compound, symmetry, system, theory, remark, result
Sr2GdPd4As4, Pmmm, -, r²SCAN, -, max. atomic moment 7.07 Bohr magnetons; magnetization 0.36 T; modulus of the electron spin polarization P(EF) 12 %; magnetic energy difference ΔE = E_other − EFM (lowest-energy other order) 1 meV per magnetic atom
Ra2ZrTiO6, R3m, -, r2SCANh, -, mean atomic volume 14 Å3/atom
La2CdSe4, I-42d, -, r²SCAN, -, mean atomic volume 27 Å3/atom
TaNiB2, Pnma, -, PBE, -, magnetic moment 0.0 Bohr magnetons per atom
ZnGaSbTe, P3m1, -, r2SCAN+rVV10, the crystal is unstable, energy of decomposition releasing solid tellurium 1 eV per Te atom
C15 HfW2, -, -, PBE, -, calculated band gap 0.0 eV
Ca2MnO3, P-3m1, -, r2SCAN+U, -, max. atomic moment 4.33 Bohr magnetons; magnetization 0.00 T; magnetic energy difference ΔE = E_other − EFM (lowest-energy other order) -6 meV per magnetic atom
Ag2MnF6, P-3m1, -, PBE, -, calculated Eg^dir 2.15 eV
PrNiTeO6, P-31c, -, r²SCAN, -, volumetric mass density 6.02 g/cc; energy above the lowest-energy combination of other phases -24 meV/atom
aluminum potassium sulfate, C2/m, -, HSE06, -, calculated band gap 7.8 eV
MnCl2, P42/mnm, -, r2SCAN+U+rVV10, -, mean atomic volume 22 Å3/atom
Sc4Pt6Ga7, Im-3m, -, r²SCAN, -, formation enthalpy -0.8 eV per atom
LiB9, P6_3/mmc, -, PBE, -, mean atomic volume 7 Å3/atom
Y5Bi3Br6, P31m, -, PBE, -, volumetric mass density 4.94 g/cc; energy above the lowest-energy combination of other phases 91 meV/atom; cohesive energy Ec 4.03 eV per atom
BaFe2OSe2, Pmmn, -, r2SCAN+rVV10, -, mean atomic volume 22 Å3/atom
Ba4Al3Si5, P-6m2, -, r²SCAN, -, volumetric mass density 3.94 g/cc; energy above the lowest-energy combination of other phases 9 meV/atom; cohesive energy Ec 3.98 eV per atom; density of states at the Fermi level 0.40 per eV per atom
NdPdAg4As2, P2_1/m, spin-unpolarized, r²SCAN, -, formation enthalpy -0.5 eV per atom
VSO4, Cmcm, -, r2SCAN+U, -, max. atomic moment 2.27 Bohr magnetons; magnetization 0.00 T; magnetic energy difference ΔE = E_other − EFM (lowest-energy other order) -31 meV per magnetic atom
BaSr3S4, I4/mmm, -, r²SCAN, -, formation enthalpy -2.4 eV per atom
cesium lithium tungstate, I-4, -, HSE06, -, calculated band gap 6.3 eV
HgHfF6, P4_2/m, -, HSE06, -, calculated Eg^dir 5.35 eV; volumetric mass density 7.80 g/cc; energy above the lowest-energy combination of other phases 17 meV/atom
AsCl6, R-3m, -, r2SCAN+D4, -, calculated Eg^dir 1.58 eV
NaTiVO5, C2/c, -, r²SCAN, -, formation enthalpy -2.8 eV per atom
LiMg3Mn2Te6, P-4m2, -, r²SCAN, -, formation enthalpy -0.8 eV per atom
Li9Fe5O14, P-1, -, r2SCAN+U, -, volumetric mass density 3.98 g/cc; energy above the lowest-energy combination of other phases 23 meV/atom
Rb8As2Te9, P-1, -, r2SCAN+rVV10, -, formation enthalpy -0.9 eV per atom
LiCl·6H2O, P-1, -, r2SCAN+D3, -, volumetric mass density 1.50 g/cc; energy above the lowest-energy combination of other phases 10 meV/atom
Th2Ga, I4/mcm, -, r²SCAN, -, magnetic moment 0.0 Bohr magnetons per atom
Pb3H2S3Br2, Cm, -, r2SCAN+rVV10, -, volumetric mass density 5.64 g/cc; energy above the lowest-energy combination of other phases 35 meV/atom; cohesive energy Ec 3.22 eV per atom
KRaGaTe5, I4/mcm, -, HSE06, -, calculated Eg^dir 1.04 eV
Na4WO5, P-1, -, PBE, -, mean atomic volume 12 Å3/atom
CsNiO2, C2/c, -, HSE06, -, Eg (HSE06) 3.25 eV